LaPt₄Hg (F4̄3m), (100) facet by DFT (LDA) -> surface energy per unit area 1.71 J/m²